Calculated properties

formula	space group	system	method	surface energy [J/m2]
stannite CuZn2GaSe4	I-42m	(101) surface	r2SCAN+rVV10	0.66